Within MACE-MPA-0 (machine-learned potential), tetragonal PtBaTl2O4 (No. 119) (remark: without LO-TO splitting) is found to have a highest-frequency Γ mode without LO–TO splitting of 503 cm-1. chromium gallium carbide MAX phase (+3% strain applied along the [0001] axis) was studied in GGA-PBEsol, where its average volume per atom equals 10.9 Å3/atom. Within PET-MAD-S 1.6 (machine-learned potential), orthorhombic Ga4PtIrSr2 (No. 38) is found to have a formation energy per atom of -0.74 eV atom⁻¹. monoclinic HfBaSb2O8 (No. 12) was studied in HSE06, where its a-axis length equals 8.876 angstrom, its cell length b equals 5.927 angstrom, its c-axis length equals 8.000 angstrom, its crystallographic density Dx equals 5.427 g cm⁻³, its average nearest-neighbor distance equals 1.951 angstrom and its β (conventional cell) equals 92.11 °.